First-principles data

CH₃OH* → CH₃O* + H* on Mo(321) precovered with 7.2 Cl/nm² (simulation cell of 1.11 nm² in the surface plane) was studied in optB88-vdW//rev-vdW-DF2 (remark: the same calculation in rev-vdW-DF2 missed its lab check on clean surfaces' barriers; any barrier to entering the layer is left out), where its transition-state energy referenced to the vapor-phase reactant equals -0.70 eV.